Simulation summary

NaBC6H3F5 [P2_1] by DFT-HSE06 → computed energy band gap 4.99 eV